First-principles data

[PBE0] trigonal ScCu2InO4 [P-3m1]: calculated widest gap near the Fermi level = 2.996 eV, calculated gap between filled and empty levels = 2.996 eV